Calculated properties

r²SCAN predicts that CrFe$_{3}$ (space group P$\bar{6}$m2, hexagonal) (remark: doubtful: it includes the strain energy of another functional's geometry) has a relative energy vs. the R$\bar{3}$m polymorph of 459.0 meV atom⁻¹.
PBEsol+SOC predicts that Fe$_{3}$Ni (space group P4/mmm, tetragonal) (remark: doubtful: it includes the strain energy of another functional's geometry) has a relative energy vs. the R$\bar{3}$m polymorph of 16.05 meV atom⁻¹.